DFT results

Q: What does r²SCAN+rVV10 give for an isolated Au adatom at the A-type step (square microfacet) of Zr(0001) (remark: this method missed its lab check on metal adatoms; the slab's magnetism may be an artefact)?
A: The adsorption energy at the base of the step, with respect to an isolated atom (negative means binding) is -5.256 eV.

Q: What does PBEsol give for a single Mo adatom at an A step (with a square microfacet) of Ti(0001) (remark: the same calculation in r2SCAN+rVV10 missed its lab check on metal adatoms; the adatom is metastable, as it's lower once it enters or rearranges the surface)?
A: The adsorption energy at the base of the step, with respect to an isolated atom (negative means binding) is -6.400 eV.

Q: What does RPBE give for an isolated Mn adatom at the A-type step (square microfacet) of Ru(0001) (remark: the same calculation in r2SCAN+rVV10 missed its lab check on metal adatoms)?
A: The adsorption energy at the base of the step, with respect to an isolated atom (negative means binding) is -3.758 eV.

Q: What does PBEsol give for an isolated Ru adatom at the A-type step (square microfacet) of Mg(0001) (remark: the same calculation in r2SCAN+rVV10 missed its lab check on metal adatoms; the adatom is metastable, as it's lower once it enters or rearranges the surface)?
A: The adsorption energy at the base of the step, with respect to an isolated atom (negative means binding) is -5.629 eV.